{"compound": "CdAlSbS", "space_group": "R3m", "method": "r2SCAN with independent particles and G0W0's gap, at long wavelengths", "long-wavelength birefringence in the independent-particle approximation": 0.022, "long-wavelength refractive index (IPA)": 2.65}
{"compound": "RuBe4", "space_group": "Cmcm", "method": "DFT-r2SCAN", "G [GPa]": 125, "E [GPa]": 302}
{"compound": "Ti2CN", "space_group": "R-3m", "method": "DFT-r2SCAN", "calculated density [g/cm³]": 5.16, "ΔE vs. competing phases [meV per atom]": 8, "energy of cohesion [eV atom⁻¹]": 6.94, "density of states at the Fermi level [per eV per atom]": 0.33}
{"compound": "CdZn3S4", "space_group": "P-43m", "method": "r2SCAN+rVV10", "largest eigenvalue of κ_lat (r2SCAN, phonon BTE, T = 300 K) [W m-1 K-1]": 14.66}
{"compound": "NaZn2InTe4", "space_group": "I-42m", "method": "DFT-HSE06", "computed smallest valence-to-conduction band separation at the same k-point [eV]": 1.84, "computed fundamental gap including spin–orbit effects [eV]": 1.54, "calculated density [g/cm³]": 4.86, "ΔE vs. competing phases [meV per atom]": 42}
{"compound": "LaBiAl2O6", "space_group": "Imm2", "method": "DD-r2SCANH with spin-orbit coupling", "computed energy gap [eV]": 4.87}
{"compound": "Ti3Si2", "space_group": "P4/mbm", "method": "DFT-r2SCAN", "intrinsic (phonon-limited) resistivity along the easy transport direction at 300 K [μΩ·cm]": 21.26}
{"compound": "Na2Pt(OH)6", "space_group": "R-3", "method": "r2SCAN, of the electrons alone, at long wavelengths", "linear birefringence": 0.106, "refractive index": 1.762}
{"compound": "Co2VAl", "space_group": "Fm-3m", "method": "DFT-r2SCAN", "G [GPa]": 122, "E [GPa]": 306}
{"compound": "ScV2O6", "space_group": "Cm", "method": "derived from Berry phases for the Born charges (r2SCAN+U)", "largest principal Born effective charge of V [e]": 6.07}
{"compound": "FeSeO4", "space_group": "Cmcm", "method": "r2SCAN+U", "net spin moment [μ_B/atom]": 0.00}
{"compound": "Dy2PdGa3", "space_group": "Cm", "method": "DFT-r2SCAN", "bulk modulus B0 [GPa]": 93}